| Compound | Symmetry | Case | Theory | Remark | Result |
|---|---|---|---|---|---|
| MoRh4Pt4 | I4/mmm | neutral Rh-on-Pt antisite, 27-atom cell | r2SCAN+SOC | - | DOS near E<sub>F</sub> (about ±0.4 eV) 0.943 states/eV per atom |
| FeTeO3F | P21/c | (001) surface, 6.2 Å film | r2SCAN+rVV10 | not the ground state; doubtful: it includes the strain energy of another functional's geometry | surface energy per unit area 1.2 J m⁻² |
| orthorhombic ScMo<sub>5</sub> | #65 | - | HSE | - | DOS near E<sub>F</sub> (about ±0.4 eV) 0.479 states/eV per atom |
| (100) monoclinic Zr<sub>3</sub>Ga<sub>7</sub> surface | #12 | 15.0 Å thin film | PET-OMat-S (machine-learned potential) | - | surface energy per unit area 1.2 J m⁻² |
| tetragonal Mg<sub>3</sub>Sc<sub>2</sub>Au<sub>2</sub>Zn | #115 | V<sub>Sc</sub>[0] center, supercell size: 32 atoms, reference: pure elements | MACE-MPA-0 (machine-learned potential) | - | defect formation enthalpy ΔH<sub>f</sub> 0.8 eV |
| rhombohedral ScInTe<sub>2</sub> | #166 | - | r²SCAN | - | θ<sub>D</sub> from the mean sound velocity 212.7 K |
| monoclinic Y<sub>5</sub>AgSeS<sub>3</sub> | #8 | - | PET-MAD-S 1.6 (machine-learned potential) | - | speed of sound (shear waves, polycrystal) 2.508 km/s; θ<sub>D</sub> from the mean sound velocity 294.8 K |
| tetragonal MgCdZn<sub>6</sub>S<sub>8</sub> | #111 | V<sub>Zn</sub>[0] center (site 3 of 3), supercell size: 32 atoms, reference: pure elements | SCAN+rVV10 | doubtful: it includes the strain energy of another functional's geometry | defect formation enthalpy ΔH<sub>f</sub> 4.6 eV |